Simulation summary

We ran PBEsol on CaZnOTe (P63mc, hexagonal) and found that its ρ_calc is 4.935 g cm⁻³, its nearest-neighbor distance averaged over all atoms is 2.191 Å, its lattice constant a is 4.009 Å, its lattice parameter c is 12.04 Å and its average distance from the Ca site to its 3 nearest neighbors is 2.356 Å.

We ran r²SCAN on CdAl7 (Fm-3m, cubic) and found that its ρ_calc is 3.738 g cm⁻³, its nearest-neighbor distance averaged over all atoms is 2.871 Å, its lattice constant a is 8.120 Å and its average distance from the Al site to its 12 nearest neighbors is 2.871 Å.

When ScCr2Si2 (I4/mmm, tetragonal) is calculated with PBEsol (remark: not the ground state), the ρ_calc is 4.781 g cm⁻³, the nearest-neighbor distance averaged over all atoms is 2.445 Å, the lattice constant a is 3.660 Å, the lattice parameter c is 10.64 Å and the average distance from the Sc site to its 16 nearest neighbors is 3.033 Å.

When Ag8Tl (I4/mmm, tetragonal) is calculated with r²SCAN, the ρ_calc is 10.87 g cm⁻³ and the average distance from the Tl site to its 12 nearest neighbors is 2.988 Å.

When K2Li2TiSe4 (C222, orthorhombic) is calculated with HSE06, the ρ_calc is 3.058 g cm⁻³, the nearest-neighbor distance averaged over all atoms is 2.667 Å, the lattice constant a is 6.105 Å, the unit-cell edge length b is 13.32 Å, the lattice parameter c is 6.086 Å and the average distance from the Li site to its 4 nearest neighbors is 2.558 Å.

When HfNbZrS6 (R3, rhombohedral) is calculated with rVV10, the ρ_calc is 4.709 g cm⁻³, the nearest-neighbor distance averaged over all atoms is 2.530 Å, the lattice constant a is 6.212 Å, the lattice parameter c is 17.57 Å and the average distance from the Zr site to its 6 nearest neighbors is 2.585 Å.

When CoPd2Cu3Sn6 (P3m1) is calculated with r²SCAN, the ρ_calc is 8.658 g cm⁻³, the nearest-neighbor distance averaged over all atoms is 2.624 Å, the lattice constant a is 4.059 Å, the lattice parameter c is 15.79 Å and the average distance from the Pd site to its 8 nearest neighbors is 2.722 Å.

We ran PBEsol on Co5CuAg6 (Cmmm) and found that its ρ_calc is 10.06 g cm⁻³, its nearest-neighbor distance averaged over all atoms is 2.576 Å, its lattice constant a is 3.770 Å, its unit-cell edge length b is 11.26 Å, its lattice parameter c is 7.824 Å and its average distance from the Ag site to its 14 nearest neighbors is 2.848 Å.

We ran r²SCAN on NbMnC (P-62m, hexagonal) and found that its ρ_calc is 8.505 g cm⁻³, its nearest-neighbor distance averaged over all atoms is 2.229 Å, its lattice constant a is 5.936 Å, its lattice parameter c is 3.069 Å and its average distance from the Nb site to its 11 nearest neighbors is 2.502 Å.

We ran r2SCAN+D3(BJ) on HfVZr3S10 (P3m1) and found that its ρ_calc is 4.230 g cm⁻³, its nearest-neighbor distance averaged over all atoms is 2.521 Å, its lattice constant a is 3.601 Å, its lattice parameter c is 28.79 Å and its average distance from the Zr site to its 6 nearest neighbors is 2.548 Å.

When chalcopyrite MgSiP2 (I-42d, tetragonal) is calculated with r²SCAN, the ρ_calc is 2.285 g cm⁻³, the nearest-neighbor distance averaged over all atoms is 2.323 Å, the lattice constant a is 5.713 Å, the lattice parameter c is 10.18 Å and the average distance from the Mg site to its 4 nearest neighbors is 2.541 Å. Experiment gives it a density of 2.296 g/cm³ (chalcopyrite, X-ray) and a = 5.72, c = 10.12 Å (chalcopyrite, 298 K).

We ran r²SCAN on TiSi (Pm-3m, cubic) and found that its ρ_calc is 4.223 g cm⁻³, its nearest-neighbor distance averaged over all atoms is 2.687 Å, its lattice constant a is 3.103 Å and its average distance from the Ti site to its 8 nearest neighbors is 2.687 Å. Experimentally, TiSi (Pnma) has a density of 4.21 g/cm³ (X-ray).

When Ga5Al2N5Sb2 (R3m, rhombohedral) is calculated with r²SCAN, the ρ_calc is 5.456 g cm⁻³, the nearest-neighbor distance averaged over all atoms is 2.034 Å, the lattice constant a is 3.149 Å, the lattice parameter c is 76.16 Å and the average distance from the N site to its 4 nearest neighbors is 1.936 Å.

When HfZrW2Se2Te6 (Pm, monoclinic) is calculated with rev-vdW-DF2, the ρ_calc is 8.429 g cm⁻³, the nearest-neighbor distance averaged over all atoms is 2.693 Å, the lattice constant a is 6.699 Å, the unit-cell edge length b is 3.536 Å, the lattice parameter c is 12.99 Å and the β angle of the conventional unit cell is 91.32 °.

We ran r²SCAN on Al3SbO7 (R3m) and found that its ρ_calc is 4.235 g cm⁻³, its nearest-neighbor distance averaged over all atoms is 1.815 Å, its lattice constant a is 8.073 Å, its lattice parameter c is 6.559 Å and its average distance from the Sb site to its 4 nearest neighbors is 1.855 Å.

We ran HSE06 on LaYGeN2O2 (P3m1, trigonal) and found that its ρ_calc is 5.059 g cm⁻³, its nearest-neighbor distance averaged over all atoms is 2.022 Å, its lattice constant a is 3.858 Å and its lattice parameter c is 9.179 Å.